MgAs₂O₄(110) in P4₂/mbc, #135 by r²SCAN → ionisation energy 6.17 eV
ZnMgTeSe(010) in Pca2₁, #29 by r²SCAN → ionisation energy 5.99 eV
lithium tetrafluoronickelate(II) (Li₂NiF₄) in Imma, #74, (101) slab by r2SCAN+U → ionisation energy 6.21 eV
Cu₂SiSe₂S(100) in Cmc2₁, #36 by r²SCAN → ionisation energy 5.11 eV